{"compound": "hexagonal TiB2", "system": "pressurized to 12 GPa", "method": "GGA-PBEsol", "lowest optical phonon at the zone centre (negative if imaginary) [cm⁻¹]": 557.2}
{"compound": "O4 Si1 Ti1", "space_group": "Cmmm", "system": "biaxially strained by -1.5% in the (010) plane", "method": "GGA-PBEsol", "lowest optical phonon at the zone centre (negative if imaginary) [cm⁻¹]": 139.9}